{"formula": "amorphous SiO2 with 4.1 OH/nm²", "case": "MoCl5 adsorbed on a full inhibitor layer of pinacolborane (bound by HBpin + H* → BC6H12O2* + H2; 2.8 per nm²), less one molecule per cell,, surface cell area 1.45 nm²", "xc": "transition-state theory on optB88-vdW//r2SCAN+rVV10", "remark": "not checked against measurements; one patch of a glass that a learned potential made; the slab has a lower form; with estimated vibrations", "Arrhenius E_a for molecular desorption at 400 °C [eV]": 0.83, "common logarithm of k_des in s⁻¹ for the molecularly adsorbed species leaving intact at 250 °C": 8.5, "common logarithm of k_des in s⁻¹ for the molecularly adsorbed species leaving intact at 400 °C": 10.3, "common logarithm of k_des in s⁻¹ for the molecularly adsorbed species leaving intact at 550 °C": 11.4}